DFT results

Formula & Symmetry & Functional & Average distance between C and its 4 nearest neighbours [Å] \\
\hline
SnSi3C4 & Cm & DFT (r2SCAN) & 1.856 \\
ordered Sn$_{0.2}$Si$_{0.8}$C & Cm & DFT-PBE & 1.960 \\